With HSE, we obtain for Pb5SrTe6 (C2/m) (lattice fixed to that of SrSn5Te6) a calculated band gap E_g of 1.43 eV.
Calculations on NZr3 (P6_322) with HSE yield a calculated band gap E_g of 0.00 eV.
Calculations on AsI3Zn3 (Pm) with LDA yield a calculated band gap E_g of 1.28 eV.
Calculations on CuGaIrZn (F-43m) with HSEsol+SOC yield a calculated band gap E_g of 0.00 eV.